DFT results

PET-MAD-S 1.6+D3(BJ) (machine-learned potential) run on Ca1 F1 Sb1 Te2 in P4/nmm, #129 finished: ΔHf = -1.68 eV/atom
SevenNet-l3i5 (machine-learned potential) run on Ag1 C1 N1 Se1 in Pnnm, #58, (010) in-plane biaxial strain of -2.4% finished: mean atomic volume = 23.4 Å³ per atom
TASK run on C8H10N2 in P21/c, #14 finished: theoretical bandgap energy = 7.30 eV
HISS run on In1 Sb2 Sn1 in P4/mmm, #123, (001) in-plane biaxial strain of -1% finished: mean biaxial stress (tension positive) = -1.782 GPa
HSE06 run on Cu1 Ni5 in P-6m2, #187, (0001) biaxial strain, ε∥ = +1.5%, ε⊥ = 0 finished: theoretical bandgap energy = 0.00 eV
r²SCAN+SOC run on Ga1 Y3 Zn2 in P-3m1, #164, (0001) in-plane biaxial strain of +0.8% finished: mean atomic volume = 23.0 Å³ per atom
MS-PBEl run on Au1 Br4 Cs1 Rb1 in Pmmm, #47 finished: D(E) averaged from about 0.2 eV below to about 0.2 eV above EF = 0.461 states/eV per atom
MACE-MPA-0 (machine-learned potential) run on Cu4 Pt3 Ta3 in P3m1, #156 finished: elastic constant C44 = 38.66 GPa, Hill-averaged Poisson ratio = 0.379, aggregate compressional wave velocity VP = 3.977 km s⁻¹, isotropic aggregate VS = 1.758 km s⁻¹, Debye temperature ΘD from the average sound velocity = 238.7 K
HSE06 run on Ba2SrFe3O9 in P-3m1 finished: theoretical bandgap energy = 0.00 eV
PET-OMat-S (machine-learned potential) run on Fe7Si in I4/mmm finished: compression modulus = 156 GPa
r2SCAN run on Ni3Si in Fm-3m, on the lattice of Fe3Si finished: theoretical bandgap energy = 0.00 eV [experimental value: unstrained Ni3Si (Pm-3m): band gap 0 eV (metallic, no gap)]
rev-vdW-DF2 run on Ge1 O6 Sn2 Zn3 in P4mm, #99 finished: mean atomic volume = 15.2 Å³ per atom
HSE06 run on Pb2 V1 in P6222, #180 (remark: not the ground state) finished: mean atomic volume = 25.7 Å³ per atom
LAK run on Nb2 S6 W1 in P-6m2, #187, pressure: 1.5 GPa finished: D(E) averaged from about 0.2 eV below to about 0.2 eV above EF = 0.567 states/eV per atom
LAK run on alpha-titanium in P63/mmc, #194, (11-20) in-plane biaxial strain of +1% finished: D(E) averaged from about 0.2 eV below to about 0.2 eV above EF = 0.841 states/eV per atom, average Fermi velocity = 3.179 10⁵ m/s
N12-SX run on Mg2 Mn1 O6 W1 in P21/c, #14, ferromagnetic finished: max. atomic spin moment ms = 4.434 μ_B
MS1 run on Os1 Pd8 in I4/mmm, #139 finished: mean atomic volume = 14.5 Å³ per atom
optB88-vdW run on Nb1 S3 Te3 W2 in Cm, #8, (100) in-plane biaxial strain of +1.2% finished: D(E) averaged from about 0.2 eV below to about 0.2 eV above EF = 0.375 states/eV per atom
PBEsol run on C2 P1 Si1 Ta4 in P-6m2, #187 finished: D(E) averaged from about 0.2 eV below to about 0.2 eV above EF = 0.287 states/eV per atom
PET-MAD-S 1.6 (machine-learned potential) run on Ag2 La1 Sn2 in I4/mmm, #139 (remark: without LO-TO splitting) finished: highest optical phonon frequency at Γ = 189 1/cm
SevenNet-l3i5 (machine-learned potential) run on Co1 Mn2 Ru5 in P3m1, #156 finished: lowest ω_opt(Γ) (< 0 if imaginary) = 40.62 1/cm
SevenNet-l3i5 (machine-learned potential) run on Cd1 Cu2 Sn1 Te4 in Ama2, #40 finished: VRH shear modulus G = 14.08 GPa, Hill Young's modulus EH = 37.97 GPa, Hill-averaged Poisson ratio = 0.348, aggregate compressional wave velocity VP = 3.224 km s⁻¹, isotropic aggregate VS = 1.555 km s⁻¹, Debye temperature ΘD from the average sound velocity = 165.7 K
PBEsol run on Ni4 Pd3 Pt1 in I4/mmm, #139 finished: mean atomic volume = 12.7 Å³ per atom
optB86b-vdW run on CHN in I4mm, #107, pressure: 4 GPa finished: mean atomic volume = 9.8 Å³ per atom